Computed values

According to TASK, GeO6Ti2 (P42/mnm) has a computed lowest direct bandgap of 2.297 eV.

According to HSE03, an isolated sheet of chlorothiodithiazyl chloride (P21) (2 monolayers) has a computed lowest direct bandgap of 2.539 eV and a m_h* (harmonic average over directions) of 1.784 m₀.

According to GGA-PBEsol, Mg2AgInSe4 (Cm) (remark: doubtful: the gap is so narrow that the bands may be crossed or inverted) has a computed lowest direct bandgap of 0.133 eV.

At the HSE level, a (100) slab of Pb2S3Sn (Imm2) (8.3 Å thick) shows a computed lowest direct bandgap of 1.715 eV.

At the HSE12 level, a (100) slab of strontium dioxide (Cmcm) (7.7 Å thick) shows a computed lowest direct bandgap of 4.380 eV.

At the HSE12+SOC level, a (11-20) slab of As3GaIn4Sb2 (R3m) (4.4 Å thick) shows a computed lowest direct bandgap of 2.329 eV.

At the HISS+SOC level, a sheet of ZnBi2F12 (P-1) (1 layer) shows a computed lowest direct bandgap of 5.440 eV.

According to GGA-PBEsol, AsBr6Fr2Na (Fm-3m) has a computed lowest direct bandgap of 2.651 eV.

At the HISS level, the (100) surface of BeAg2SnS4 (I-42m) (13.1 Å film) shows a computed lowest direct bandgap of 2.024 eV.

According to HSEsol+SOC, a (100) slab of PbSn2Te3 (Immm) (9.0 Å thick) has a computed lowest direct bandgap of 0.757 eV.

At the r2SCAN+rVV10 level, HgSeTe4Zn4 (Cm) shows a computed lowest direct bandgap of 0.952 eV.

At the r²SCAN level, a (11-20) slab of AlBN2 (R3m) (4.3 Å thick) shows a computed lowest direct bandgap of 1.628 eV.